DFT results

trigonal Au2In2Bi (P3m1, trigonal); r2SCAN; DOS near E_F (about ±0.4 eV) 0.402 states/eV per atom